Within r²SCAN+rVV10, a C atom (bonded to 3 H and Al; C-Al 1.95 Å) of intact adsorbed AlMe2Cl on (NH2 + H)/AlN(10-10) (one Al-NH2 bond per top Al, one N-H bond per top N) (adsorbed at an areal density of 1.08/nm²) is found to have a d_min(C–H) of 1.09 Å, a longest C–H bond of 1.10 Å and a perpendicular height above the outermost heavy atom of the adsorbate-free substrate of 3.2 Å.

A C atom (in C8H24N4Ta; bonded to 3 H and N; C-N 1.47 Å; one of 6 alike) of the adsorbed product of the step Ta(NMe2)5 → Ta(NMe2)4* + NMe2* on clean anatase TiO2(101) (adsorbed at an areal density of 0.86/nm²) was studied in r²SCAN+rVV10 (remark: the product may have lower forms), where its d_min(C–H) equals 1.09 Å, its longest C–H bond equals 1.10 Å and its perpendicular height above the outermost heavy atom of the adsorbate-free substrate equals 1.9 Å.

Within r²SCAN+rVV10, a C atom (in C2H6Al; bonded to 3 H and Al; one of 2 alike) of the adsorbed product of the step AlMe3 → AlMe2* + Me* on bare (111)-oriented gold surface (adsorbed at an areal density of 0.86/nm²) (remark: the real surface's full reconstruction is left out; the product may have lower forms) is found to have a d_min(C–H) of 1.09 Å, a longest C–H bond of 1.10 Å, a d(C–Al) of 1.96 Å and a perpendicular height above the outermost heavy atom of the adsorbate-free substrate of 3.2 Å.

Within r²SCAN+rVV10, a C atom (bonded to 2 H and C, and to O of the surface) of intact adsorbed C2H4 on clean (001) face of HfO2 in the monoclinic phase (adsorbed at an areal density of 0.95/nm²) (remark: the surface is metastable, as it has a lower form; a bond of the surface opens) is found to have a d_min(C–H) of 1.09 Å, a longest C–H bond of 1.10 Å, a bond length d(C-C) of 1.52 Å, a C–O bond length to the surface of 1.46 Å and a perpendicular height above the outermost heavy atom of the adsorbate-free substrate of 1.2 Å.

Within r²SCAN+rVV10, a C atom (in C2H6Al; bonded to 3 H and Al, and to Al of the surface) of reacted AlMe3 (split into C2H6Al (on Al and O) and CH3 (on Al)) on (1-102) face of alpha-phase Al2O3, hydroxylated to 4.1 terminally bound and 4.1 bridge-bonded OH per nm² (adsorbed at an areal density of 0.82/nm²) (remark: other products may be lower) is found to have a d_min(C–H) of 1.09 Å, a longest C–H bond of 1.10 Å, a d(C–Al) of 2.02 Å, a C–Al bond length to the surface of 2.26 Å and a perpendicular height above the outermost heavy atom of the adsorbate-free substrate of 0.6 Å.

A C atom (bonded to 3 H and Hf) of intact adsorbed HfCp2Me2 on dried amorphous SiO2, with strained, exposed Si and 1.4 free OH per nm² (coverage 0.69 per nm²) was studied in r²SCAN+rVV10 (remark: one small patch, and a learned potential made the glass; the surface is metastable, as it has a lower form; partly dissociated, with a bond stretched by over 18%; at best metastable, as a reacted form is lower), where its d_min(C–H) equals 1.09 Å, its longest C–H bond equals 1.10 Å, its d(C–Hf) equals 2.24 Å and its perpendicular height above the outermost heavy atom of the adsorbate-free substrate equals 3.7 Å.

A C atom (in C4H10O3P; bonded to 2 H and 2 C; one of 2 alike) of reacted BuPO3H2 (split into C4H10O3P (on Ti) and H (on Ti)) on clean TiN(100) surface (adsorbed at an areal density of 0.56/nm²) was studied in r²SCAN+rVV10 (remark: other products may be lower), where its d_min(C–H) equals 1.09 Å, its longest C–H bond equals 1.10 Å, its bond length d(C-C) equals 1.52 Å and its perpendicular height above the outermost heavy atom of the adsorbate-free substrate equals 5.3 Å.